Calculated properties

bare anatase-phase TiO2 (101) substrate, surface Ti atom (bonded to 5 O, and to O of the adsorbate; 0.9 Å below the adsorbate-free surface's top heavy atom; one of 2 alike) beside intact adsorbed W(CO)6, surface coverage 0.86 nm⁻²; r2SCAN on r2SCAN+rVV10 geometries (remark: less sure, as electrons probably drifted into a level that the hole pulls down); Bader atomic charge q(Ti) in the core-hole final state, hole charge counted: 2.06 e
Ti_i in amorphous La2O3, charge: +4, configurational average over supercells; r2SCAN meta-GGA (remark: a learned potential made the glass; a saddle is unconfirmed); q_Bader(Ti) at the migration saddle: 2.17 e; net spin moment at the migration saddle point: 0.0 μ_B; first-neighbor distance of Ti at the saddle point for migration: 1.78 Å; strain energy of the amorphous host at the migration saddle point: 12.56 eV
clean TiN(100) slab, surface Ti atom (bonded to 5 N, and to O of the adsorbate; 0.1 Å below the adsorbate-free surface's top heavy atom; one of 2 alike) beside intact adsorbed RuCpEt(CO)2, surface coverage 0.86 nm⁻²; r2SCAN on r2SCAN+rVV10 geometries; Bader charge on Ti in the ground state: 1.90 e; Bader atomic charge q(Ti) in the core-hole final state, hole charge counted: 1.52 e